DFT-HSE06 gives Mg on Al's site next to Zr on Al's site in alpha-Al2O3 in R-3c (charge +1, spin 1/2, about C1 symmetry, nucleus: Mg with 6 O at 1.89 to 2.37 Å, part of the defect, 2.37 Å from the atom with the most spin) a magnesium-25 quadrupole coupling constant eQV_zz/h of 10.8 MHz, an electric field gradient asymmetry parameter of 0.59, a Voronoi atomic spin population ρ of 0.005 electrons, an atomic s spin population ρs (PAW sphere) of -0.001 electrons and a d-projected spin magnetization within the atom's PAW sphere of 0.001 electrons.

DFT-HSE06 gives a missing Al atom in rhombohedral LaAlO₃ (spin-polarized, total moment 1 μB at charge state 0 and 0 μB at charge state -1) (remark: the same atoms are lower as another defect; one charge is never the lowest (negative U)) a transition level ε(0/1-) measured from the VBM of 1.16 eV and a transition level ε(0/1-) measured down from the CBM of 4.30 eV.